Simulation summary

formula & symmetry & system & functional & surface energy per unit area [J/m²] \\
\hline
chalcopyrite CuBS$_2$(110) surface & - & - & r2SCAN+rVV10 & 0.56 \\
orthorhombic B6 Nb2 Ta3(108) surface & Amm2 & - & r²SCAN & 3.21 \\
tetragonal Fe1 Pd12 Sn3(113) surface & P4/mmm & - & r²SCAN & 1.40 \\
monoclinic tetrafluorobenzoquinone(010) surface & P2$_1$/c & - & r2SCAN+rVV10 & 0.20 \\
C15 TaV2 & Fd-3m & (211) surface & r²SCAN & 2.97 \\
tetragonal Cd1 Li1 P1 S4(101) surface & I-4 & - & r²SCAN & 0.29 \\
hexagonal cesium magnesium tribromide(21-30) surface & P6$_3$/mmc & - & r2SCAN+rVV10 & 0.24 \\
bct triiron boride(001) surface & - & - & r²SCAN & 2.68 \\